First-principles data

transition-state theory on rev-vdW-DF2//r²SCAN+rVV10 predicts that the reaction Ge (second layer) + Si (top layer) → Ge (top layer) + Si (second layer) (direct exchange between the top two layers; the two bonded atoms swap places directly, with no adatom or vacancy to help) on bare silicon (001) wafer surface, 2×1 reconstructed (2.36 nm² simulation cell) (remark: not checked against measurements; a bare dimer is flat rather than buckled in some state) has a common logarithm of the reaction rate constant over the barrier (s⁻¹) at T = 400 °C of 3.4, a common logarithm of the reaction rate constant over the barrier (s⁻¹) at T = 600 °C of 5.7, a common logarithm of the reaction rate constant over the barrier (s⁻¹) at T = 800 °C of 7.1 and a common logarithm of the reaction rate constant over the barrier (s⁻¹) at T = 1000 °C of 8.1. transition-state theory on HSE06-D3(BJ)//r²SCAN+rVV10 gives the reaction SiHCl* → SiCl* + H* (decomposition of an adsorbed fragment; the group's H moves to a surface Si atom that is two bonds from its site) bridging the two atoms of one dimer (Si and Si) on Si(001)-(2×1) with no spectator adsorbates around the reaction site (2.36 nm² simulation cell) (remark: r2SCAN+rVV10 missed its lab check on barriers; the path was followed in a higher electronic state) a common logarithm of the reaction rate constant over the barrier (s⁻¹) at T = 400 °C of 5.2, a common logarithm of the reaction rate constant over the barrier (s⁻¹) at T = 600 °C of 7.0, a common logarithm of the reaction rate constant over the barrier (s⁻¹) at T = 800 °C of 8.2 and a common logarithm of the reaction rate constant over the barrier (s⁻¹) at T = 1000 °C of 9.0. transition-state theory on ωB97M-V//r²SCAN+rVV10 predicts that the reaction O-Co(C5H5)* + H2O → O-Co(OH)* + CpH (co-reactant's ligand exchange; following O-H* + CoCp2 → O-Co(C5H5)* + CpH; the grafted Co is bonded to one O and one OH of the surface) on SiO2(101) surface (α-cristobalite) bearing 4.9 OH/nm² as single silanols (1.63 nm² simulation cell) (remark: r2SCAN+rVV10 missed its lab check on barriers; a spin crossing wasn't calculated; its electronic state is in doubt; the products lie above the transition state; the reference surface isn't in its lowest form; the reference surface relaxed to a lower form) has a log10 of the rate constant in s⁻¹ from the adsorbed state at 100 °C of 0.4, a log10 of the rate constant in s⁻¹ from the adsorbed state at 200 °C of 3.1, a log10 of the rate constant in s⁻¹ from the adsorbed state at 300 °C of 4.9 and a log10 of the rate constant in s⁻¹ from the adsorbed state at 400 °C of 6.2.